Computed values

[r²SCAN shifted to the HSE06 gap] KYO₂ (space group P6₃/mmc, no. 194): n(0) = 1.81, high-frequency dielectric constant ε∞ = 3.26, 589 nm refractive index = 1.83, Δn (long-wavelength limit) = 0.068, optical birefringence at 589 nm = 0.073, V-number = 41